Computed values

- wurtzite gallium(III) nitride, Mn–Be complex (Mn_Ga–Be_Ga), charge +1, spin 1, about Cs symmetry, nucleus: Ga with 4 N at 1.93 to 2.01 Å, 3.2 Å from the atom with the most spin, mean of 2 alike: DD-PBE0 on HSE06 geometries (remark: the isotropic part lacks core polarization) isotropic hf interaction constant a of ⁶⁹Ga 20.6 MHz, b(⁶⁹Ga) (axial hf term, A∥ = a + 2b) 2.04 MHz
- beta-Ga2O3 (space group C2/m), Nb on Ga's site, charge +1, spin 1/2, on the Ga site with 6 O at a mean 2.00 Å, about Cs symmetry, nucleus: Ga with 4 O at 1.82 to 1.90 Å, 3.38 Å from the atom with the most spin: DD-PBE0 on HSE06 geometries (remark: the isotropic part lacks core polarization) isotropic hf interaction constant a of ⁶⁹Ga 5.47 MHz, b(⁶⁹Ga) (axial hf term, A∥ = a + 2b) 0.53 MHz